Calculations on the fluorine interstitial (Fᵢ) in anatase TiO₂ (No. 141) with r²SCAN (remark: the guest may have taken a host atom's site) yield a shortest F–Ti bond length, q = +2 of 2.06 Å and a shortest F–Ti bond length, q = +1 of 2.05 Å.
With HSE06, we obtain for the fluorine interstitial (Fᵢ) in rhombohedral BaTiO₃ (remark: the guest may have taken a host atom's site) a shortest F–Ti bond length, q = +2 of 2.10 Å.
With HSE06, we obtain for the fluorine interstitial (Fᵢ) in Pb₂ZrTiO₆ (No. 160) (remark: the guest may have taken a host atom's site) a shortest F–Ti bond length, q = +1 of 2.08 Å.